RhSi (space group Pnma), interstitial Ar, most stable site, Ar taken from Ar gas by r²SCAN+rVV10 on rescaled r²SCAN geometries (remark: not checked against measurements; the small cell strains the interstitial, raising its energy) => solution energy without ZPE correction 9.15 eV, solution energy including r2SCAN zero-point energy 9.20 eV
the reaction Si3H8* → SiH3SiH2SiH2* + H* on Si-terminated C54-TiSi2(111) precovered with 5.9 I per nm², 1.36 nm² cell by optB88-vdW//rev-vdW-DF2 (remark: not checked against measurements; it may split as it lands; the surface itself rearranges; an adsorbed state may be short-lived; the layer has a lower arrangement that the search missed) => ΔE_rxn (species adsorbed separately) -0.15 eV
V_O+NH near the interface of amorphous HfO2 on amorphous In2O3, at a depth of 1.3 Å in amorphous In2O3 from interface 1 by DFT (r2SCAN) (remark: one site in one model; the glass itself may hold the carrier; the passivant doesn't stay bonded at the defect; the defect moves or rebonds away from this site; includes a wider rearrangement of the stack; an unsure charge correction; its depth differs with its charge; the same calculation in HSE06 missed its lab check) => ε(+6/+5) − E_VBM, a-In2O3 0.96 eV
CH3CH2OH* → CH3CHOH* + H* on Cp-precovered Ir(111) (1.9 Cp/nm²), lateral cell area: 1.61 nm² by harmonic transition-state theory on rev-vdW-DF2 (remark: this method missed its lab check on clean surfaces' barriers; the layer has a lower arrangement that the search missed; any barrier to entering the layer is left out) => log10 of the reactive sticking probability at 300 °C, assuming no blocking by the layer -3.1
the reaction Zr(CH3O)(MeCp)* → Zr(CH3O)* + (MeCp)* on Si-terminated ZrSi2(021) (axes c < a < b) by rev-vdW-DF2 (remark: this method missed its lab check; close to its periodic image, so may depend on the cell's size; the barrier may be too low, as DFT didn't follow the whole path; a much lower path may exist) => transition-state energy relative to the adsorbed reactant 1.90 eV
hydroxyl-terminated monoclinic HfO2(-111) with 2.3 terminal and 2.3 bridged OH per nm², band of the O-H stretch of OH bonded to two Hf (one mode per cell) at the reacting site after the step O-MoF5* + H2O → O-MoF4(OH)* + HF (earlier: MoF6 binds at O-H and loses F as HF), A_cell = 1.3 nm² by rev-vdW-DF2 (remark: other bonds also changed, which the equation doesn't show; the product may have lower forms) => average length of the stretching bonds 0.970 angstrom
Co (space group P63/mmc), in shear on (11-22) along [-1-123], other stresses relaxed by DFT (PBEsol) => lowest phonon frequency at 12.2% shear strain (small-supercell wavevectors, translational modes excluded, negative if imaginary) 1.33 THz
Q³ α-cristobalite SiO2(101) surface (4.9 SiOH nm⁻²), band of the O-H stretch of weakly hydrogen-bonded OH bonded to Si (one mode per cell) at the reacting site before the step La-O-H* + Hf(NMe2)4 → La-O-Hf(NMe2)3* + HNMe2 (earlier: LaCp3 binds at O-H and loses Cp as CpH, then H2O replaces the grafted group's Cp with OH, releasing CpH (twice)), A_cell = 1.6 nm² by r²SCAN+rVV10 (remark: such values missed their lab check in r2SCAN+rVV10; other bonds also changed, which the equation doesn't show; rough for a hydrogen-bonded group) => anharmonic vibrational frequency in the Morse approximation 3579 cm⁻¹
splitting of surface-bound SiH3Cl into adsorbed SiH3 and one chlorine adatom on the silicon-terminated (10-12) face of NbSi2 precovered with 6.5 bromine atoms per square nanometer, lateral cell area: 1.53 nm² by RPBE//rev-vdW-DF2 (remark: the surface itself rearranges; only an estimate, as no saddle converged; the reactant is unbound in this method, so this means little) => transition-state energy relative to the adsorbed reactant 1.62 eV
short-circuited asymmetric capacitor of tetragonal BaTiO3 (001) (P4mm) on SrRuO3(001) with SrO termination, topped by Ir(001), 17 cation planes thick, ending in TiO2, cubic perovskite SrRuO3 and fcc Ir strained to fit the film, abrupt single-domain model, polarized away from the top interface, reached by spontaneous reversal from the opposite polarity, planes counted from the interface that the polarization points away from by r²SCAN+rVV10 (remark: not checked against measurements) => DOS at the Fermi level in cation layer 1 0.16 per eV per cation, DOS at the Fermi level in cation layer 2 0.0053 per eV per cation, DOS at the Fermi level in cation layer 3 0.0089 per eV per cation, DOS at the Fermi level in cation layer 4 0.00016 per eV per cation, DOS at the Fermi level in cation layer 5 0.00057 per eV per cation, DOS at the Fermi level in cation layer 6 7.4e-06 per eV per cation
saddle point for the gas-phase Ir(CH3O)F5 + CH3OH → Ir(CH3O)2F4 + HF protonolysis reaction, quartet path, step 2 of 2 by ωB97X-D3(BJ) => magnitude of the imaginary wavenumber 134 cm⁻¹, q_Hirshfeld (first reactant fragment) -0.33 e, spin density summed over the first reactant's atoms 1.99
a 3-atom Ni cluster on bare TiC(100), lowest form found, unreacted with the surface by r²SCAN+rVV10 (remark: this method missed its lab check) => energy gain per atom on clustering of isolated adatoms (positive if clustering is favourable) 0.46 eV, detachment energy of one atom to an isolated adatom 0.76 eV, per-atom energy with the bulk metal as zero 1.13 eV, average binding energy per atom of the supported cluster, free-atom reference (positive = bound) 3.72 eV
the transition state of the gas-phase ligand exchange SiBr4 + GeH4 → SiHBr3 + GeH3Br, singlet path by ωB97X-D3(BJ) => magnitude of the imaginary wavenumber 237 cm⁻¹, internuclear distance R(Si–Ge) of the additional bond between the two reactant fragments 3.12 angstrom, Si-Ge MBO (additional reactant–reactant bond) 0.12, q_Hirshfeld (first reactant fragment) -0.12 e
4H-SiC, pair made of a C vacancy defect and a F substitutional on C, on two quasi-cubic C lattice sites, total spin moment 0 μB in the +1 charge state and 1 μB in the 0 charge state, a metastable rather than ground state in the +1 charge state by DD-r²SCAN (remark: such values missed their lab check) => photon energy of vertical emission on electron capture at charge +1, if radiative 0.76 eV, E_opt (vertical), electron photoionization to the conduction band from charge 0 2.09 eV, vertical optical emission energy, defect to valence band, charge 0 before capture 1.41 eV, vertical excitation energy from the VBM to the defect level, initial charge state +1 2.74 eV
interstitial H near the interface of Si2N2O on Si(001), 0.8 Å into the amorphous Si2N2O from interface 1, bonded to 1 Si at charge +1, bonded to 1 Si at charge -1 by DFT (r2SCAN) (remark: one site in one model; includes a wider rearrangement of the stack; the same calculation in HSE06 missed its lab check) => energy of the +1/0 charge transition level above the valence-band maximum of silicon 0.40 eV, energy of the 0/-1 charge transition level above the valence-band maximum of silicon 0.67 eV
the aqueous cleavage of the In-N bond of InF2(H2O)-NHIn(OH)2(H2O) (a cluster model of InN) by H2O2 (keeping its O-O bond), 3 further explicit waters, etchant at 1 mol/L, a path on which the metal first binds the new group by ωB97M-V/SMD//B3LYP-D4 (remark: this method missed its lab check; the metal has fewer neighbors than in many solids, so may react far more easily than its film; the metal may hold too few waters; ωB97M-V's barriers on metals are below measured ones; forms with a further bridge, which can be much lower, were left out) => activation free energy at 25 °C (largest rise from the reactants or any earlier minimum) 71.2 kJ mol⁻¹, log10 of the reaction rate per bond in 1/s from the Eyring equation at 25 °C with 1 M etchant 0.3
Ti at the Σ3 (111)[1-10] symmetric tilt grain boundary in bcc W, substituting for W, 1.44 solute atoms per nm² by DFT (r2SCAN) (remark: the solute's site lies off the boundary plane) => minimum Ti-W distance 2.90 angstrom, Ti solute Bader net charge 1.37 e, grain boundary expansion relative to the clean boundary, measured along the boundary normal 0.02 angstrom
V2AlC (space group P63/mmc), Cr interstitial migration by optB86b-vdW on r²SCAN geometries => μ(Cr) in the lowest-energy state 0 μB
YAl (space group Cmcm), chemical (antisite) disorder, degree of long-range order η = 0.75, 1 for perfect order, 0 for a random alloy by r²SCAN on PBEsol geometries (remark: even the perfect host changes shape in PBEsol, so it may not keep this structure; the lattice partly rebuilt itself on relaxing; a cell changed shape, which a film might not allow) => N(EF) 0.79 states/(eV atom), total energy per atom referenced to the perfect lattice 0.140 eV atom⁻¹
ordered ZnSe0.25S0.75 (space group P-43m), F substitutional on S, chemically ordered alloy by DD-RSH-CAM (remark: this method missed its lab check) => transition level ε(-/+) measured from the VBM 2.70 eV, transition level ε(-/+) measured down from the CBM 1.01 eV
aqueous [GeOCl(OH)]²⁻, trigonal pyramidal, singlet by ωB97M-V/SMD//B3LYP-D4 with no outer waters => Wiberg bond index (WBI) between Ge and Cl 0.31, Ge–oxo Wiberg bond index 1.17, bond order between germanium and coordinated OH⁻ from Wiberg analysis 0.64
m-ZrO2, pair made of a N substitutional on O and a C substitutional on O, charge +2, at a 3-fold site of O, C1 symmetry, local vibrational mode: the only one, mainly a stretch of N-C by RPBE at r²SCAN's lattice (remark: its lab check passed, but had no case like this) => harmonic wavenumber ν̃ 1701 cm⁻¹
Ta2Si (space group I4/mcm), free-standing 1.76 nm thick (101) film, 27 atomic layers, both faces Ta-terminated and cut 0.34 Å above the next Si layer, 300 K, current along [010] by DFT (r2SCAN) (remark: not checked against measurements) => ballistic conductance normalised to width 4.71 G₀/nm, Sharvin conductance per unit cross section GSh/A 0.207 ×10¹⁵ S/m², ballistic G/A as a fraction of the bulk value 0.503, conductivity relative to bulk at the same constant relaxation time 0.186
clean (2×2) adatom-reconstructed Si(111) surface, with rest atoms, after uptake of 5.2 F atoms/nm², reaction F(g) → F(surface), A = 1.53 nm² per surface cell by HSE06//r²SCAN+rVV10 (remark: r2SCAN+rVV10 missed its lab check on metals; a rebuilt layer, which a real surface needn't reach) => avg. reaction energy, zero to current coverage -5.50 eV